DFT results

PBEsol+DMFT run on tetragonal TaVSi2P2 (No. 99) finished: long-time d-shell moment in the paramagnet (maximum over sites) = 0.108 μB, largest instantaneous d-shell magnetic moment = 1.785 μB, quasiparticle mass renormalization = 1.099
PBEsol+DMFT run on Ti2MnFe (Fm-3m), (110) surface, 6.2 Å film finished: long-time d-shell moment in the paramagnet (maximum over sites) = 2.334 μB, largest instantaneous d-shell magnetic moment = 2.864 μB
PBEsol+DMFT run on Y4Mn3Re3Ni2Si8 (I-42m) finished: long-time d-shell moment in the paramagnet (maximum over sites) = 2.616 μB, largest instantaneous d-shell magnetic moment = 2.992 μB
PBEsol+DMFT run on CrNi7 (Fm-3m), Ag substituting for Ni (next to 12 Ni), 1 in 28 finished: long-time d-shell moment in the paramagnet (maximum over sites) = 3.335 μB, largest instantaneous d-shell magnetic moment = 3.638 μB
PBEsol+DMFT run on (001)-oriented perovskite GdTiO3 surface, film thickness 8.0 Å finished: long-time d-shell moment in the paramagnet (maximum over sites) = 0.525 μB, largest instantaneous d-shell magnetic moment = 1.353 μB, quasiparticle mass renormalization = 2.121
PBEsol+DMFT run on cubic Cs2KTiF6 (No. 225) finished: long-time d-shell moment in the paramagnet (maximum over sites) = 0.973 μB, largest instantaneous d-shell magnetic moment = 1.206 μB
PBEsol+DMFT run on elpasolite K2NaFeF6 finished: long-time d-shell moment in the paramagnet (maximum over sites) = 4.799 μB, largest instantaneous d-shell magnetic moment = 4.818 μB
PBEsol+DMFT run on monoclinic CoPd2Se4 (No. 12) finished: long-time d-shell moment in the paramagnet (maximum over sites) = 0.261 μB, largest instantaneous d-shell magnetic moment = 1.439 μB, quasiparticle mass renormalization = 1.216
PBEsol+DMFT run on monoclinic SrAgCrSe3 (No. 11), Pb_Ag center, 1/4 substitution finished: long-time d-shell moment in the paramagnet (maximum over sites) = 4.073 μB, largest instantaneous d-shell magnetic moment = 4.176 μB
PBEsol+DMFT run on rhombohedral SrPdF6 (No. 148), neutral H_i center, 32-atom simulation cell finished: long-time d-shell moment in the paramagnet (maximum over sites) = 0.910 μB, largest instantaneous d-shell magnetic moment = 1.180 μB
PBEsol+DMFT run on trigonal BaRu2O6 (No. 162) finished: long-time d-shell moment in the paramagnet (maximum over sites) = 0.743 μB, largest instantaneous d-shell magnetic moment = 1.827 μB, quasiparticle mass renormalization = 1.837
PBEsol+DMFT run on hexagonal HfPdBi (No. 189) finished: long-time d-shell moment in the paramagnet (maximum over sites) = 0.007 μB, largest instantaneous d-shell magnetic moment = 0.678 μB, quasiparticle mass renormalization = 1.005
PBEsol+DMFT run on trigonal TaNbC (No. 156), vanadium-on-niobium substitution, 11.1% V-doped finished: long-time d-shell moment in the paramagnet (maximum over sites) = 0.132 μB, largest instantaneous d-shell magnetic moment = 1.798 μB
PBEsol+DMFT run on tetragonal CrPtPd6 (No. 123) finished: long-time d-shell moment in the paramagnet (maximum over sites) = 4.219 μB, largest instantaneous d-shell magnetic moment = 4.327 μB
PBEsol+DMFT run on (001)-oriented orthorhombic ZrCoGe surface (No. 62), film thickness 10.7 Å finished: long-time d-shell moment in the paramagnet (maximum over sites) = 0.374 μB, largest instantaneous d-shell magnetic moment = 1.460 μB, quasiparticle mass renormalization = 1.315
PBEsol+DMFT run on tetragonal TmCo2B2C (No. 139) finished: long-time d-shell moment in the paramagnet (maximum over sites) = 0.238 μB, largest instantaneous d-shell magnetic moment = 1.434 μB, quasiparticle mass renormalization = 1.400